DFT results

compound & symmetry & functional & result \\
\hline
ZnCoF5 & C2/c & HSE & ε∞ 2.58; real part of the refractive index 1.61; optical birefringence 0.127; normal-incidence reflectivity from ε∞ 0.054; clamped-ion polarisability 6.98 Å³ per formula unit \\
ordered Hg0.25Cd0.75S & P-43m & r2SCAN+rVV10 & phonon cut-off frequency ν_max 301 cm-1; phonon band centre 169 cm-1; Debye temperature θD from the average phonon frequency 323 K; largest gap in the phonon spectrum 81 cm-1; ZPVE 31.3 meV per atom; specific heat capacity at constant volume cV (T = 298 K) 0.278 J/(g K) \\